{"formula": "Pd2Te3", "sg": "R-3m", "xc": "r2SCAN+rVV10", "electronic density of states near the Fermi level (within about 0.2 eV) [states/eV per atom]": 0.366}
{"formula": "Ta2Ru", "sg": "P-3m1", "xc": "DFT (r2SCAN)", "electronic density of states near the Fermi level (within about 0.2 eV) [states/eV per atom]": 0.349}